Calculated properties

transition-state theory on r2SCAN+rVV10 run on a-WO₃ with 4.1 OH/nm² (W native oxide model), reaction [C2H5O]* + MoO2Cl2 → Cl* + [C2H5O]MoO2Cl at a full inhibitor layer of ethanol (bound by EtOH + OH* → C2H5O* + H2O; 3.4 per nm²), 1.46 nm² periodic slab, gas held at 10 Pa (remark: not checked against measurements; from a constrained structure, not a true saddle; one patch of a glass that a learned potential made; the products lie above the transition state; with estimated vibrations) finished: common logarithm of the net per-site reaction rate in s⁻¹ at 250 °C, competition from other reactions ignored = -13.2, common logarithm of the net per-site reaction rate in s⁻¹ at 400 °C, competition from other reactions ignored = -10.3, common logarithm of the net per-site reaction rate in s⁻¹ at 550 °C, competition from other reactions ignored = -8.4
ωB97M-V//ωB97X-D3(BJ) run on gas-phase unimolecular decomposition of the InF₂ cation to InF + F⁺ (remark: not checked against measurements) finished: dissociation energy at 0 K = 10.99 eV
r²SCAN run on interstitial O at the Σ9 (221)[1-10] symmetric tilt grain boundary in fluorite CoSi2, solute coverage of 0.79 nm⁻² finished: smallest distance between an oxygen atom and any silicon atom = 1.72 Å, Bader partial charge on the O solute = -1.78 e, segregation-induced normal expansion of the grain boundary, relative to the undecorated boundary = 0.06 Å
DD-PBE0 on HSE06 geometries run on 4H-SiC, silicon-site chromium (CrSi), 4H polytype, charge 0, spin 1, on the quasi-cubic site of Si, about C3v symmetry, nucleus: Cr with 4 C at 1.94 to 1.97 Å, part of the defect and with the most spin (remark: transition-metal guests' couplings missed their lab check; the orbital term is left out, and may be large) finished: ⁵³Cr isotropic hyperfine parameter a = 16.3 MHz, axial part (A∥ − A_iso)/2 of the ⁵³Cr hyperfine tensor = -1.25 MHz